DFT results

## Mg2Sr3BaSbAs3 in Cm
r2SCAN results
ΔEf: -1.22 eV atom⁻¹

## Pb4MgSe5 in R3m
r2SCAN results
ΔEf: -0.66 eV atom⁻¹

## AgRbSe in P63/mmc
WC results
remark: doubtful: it includes the strain energy of another functional's geometry
ΔEf: -0.66 eV atom⁻¹

## In2AlGaAs4 in P2/m
LDA results
remark: doubtful: it includes the strain energy of another functional's geometry
ΔEf: -0.06 eV atom⁻¹

## InAlBAs3 in Pmn21
PBEsol results
ΔEf: -0.05 eV atom⁻¹

## AlY2ScO6 in C2/m
r2SCAN+D3(BJ)-ATM results
ΔEf: -3.74 eV atom⁻¹

## Mo2NbTaC3 in R3m
r2SCAN+SOC results
ΔEf: -0.29 eV atom⁻¹

## tetrachloromethane in I-42m
r2SCAN results
remark: doubtful: it includes the strain energy of another functional's geometry
ΔEf: -0.26 eV atom⁻¹

## Zr2Ta3Sc in P-62m
MS-B86bl results
remark: doubtful: it includes the strain energy of another functional's geometry
ΔEf: 0.27 eV atom⁻¹

## LaAlSi in P-6m2
LDA results
ΔEf: -0.70 eV atom⁻¹

## Ga2Pd2MgCa in P-3m1
PET-OMAD-S (machine-learned potential) results
ΔEf: -0.68 eV atom⁻¹

## LiNaTe in P42/mmc
PET-MAD-S 1.6 (machine-learned potential) results
ΔEf: -1.13 eV atom⁻¹